Simulation summary

Zr3GeC2 in P63/mmc
functional: DFT-r2SCAN
formation energy from the elements: -0.97 eV/atom

Tm2C2Te in C2/c
functional: DFT-r2SCAN
formation energy from the elements: -0.90 eV/atom

Ni6SiB2 in Immm, #71
functional: DFT-r2SCAN
formation energy from the elements: -0.35 eV/atom